DFT results

formula & symmetry & system & method & result \\
\hline
η-Fe5Si3 & - & tungsten-on-iron substitution (W_Fe) (15-fold site), 1 in 20 & DFT (PBEsol) & a-axis lattice constant 6.633 Å; c lattice constant 4.627 Å; average distance from the dopant site to its 15 nearest neighbors 2.707 Å; change in average atomic volume 1.115 % \\
Sc6As3PS2 & P-1 & - & r2SCAN meta-GGA & a-axis lattice constant 3.794 Å; b 7.585 Å; c lattice constant 8.483 Å \\
PtBr2I2 & Cmmm & - & HSE06+D3 & a-axis lattice constant 8.330 Å; b 9.216 Å; c lattice constant 3.959 Å \\
Ga2SSeTe & Cm & chlorine-on-selenium substitution (Cl_Se), 1 in 6 & r2SCAN meta-GGA & a-axis lattice constant 12.74 Å; b 4.010 Å; c lattice constant 5.782 Å; average distance from the dopant site to its 2 nearest neighbors 2.386 Å; change in average atomic volume 1.382 % \\
LaGa2 & Fd-3m & lead-on-gallium substitution (Pb_Ga), 6.25% Pb & r2SCAN meta-GGA & a-axis lattice constant 8.120 Å; average distance from the dopant site to its 6 nearest neighbors 3.010 Å; change in average atomic volume 3.041 % \\
Mo2Zn9Al3 & P-3m1 & - & r2SCAN meta-GGA & a-axis lattice constant 5.428 Å; c lattice constant 8.699 Å \\
A15 Ti3Pt & - & iridium-on-platinum substitution (Ir_Pt), 25% Ir & r2SCAN meta-GGA & a-axis lattice constant 5.016 Å; average distance from the dopant site to its 12 nearest neighbors 2.788 Å; change in average atomic volume -0.383 % \\
Ti3Al & P63/mmc & calcium-on-titanium substitution (Ca_Ti), 1 in 18 & r2SCAN meta-GGA & a-axis lattice constant 5.798 Å; c lattice constant 4.687 Å; average distance from the dopant site to its 12 nearest neighbors 2.975 Å; change in average atomic volume 3.099 % \\